DFT results

Si solute at the Σ5 (210)[001] STGB in bcc Mo (on Mo sites, solute coverage 1.13 atoms/nm²) was studied in DFT (r2SCAN), where its nearest-neighbour Si–Mo spacing (minimum) equals 2.48 Å, its Bader-analysis charge state of the silicon solute (negative = electrons gained) equals -0.65 e and its solute-induced expansion normal to the boundary (relative to the clean boundary) equals -0.03 Å.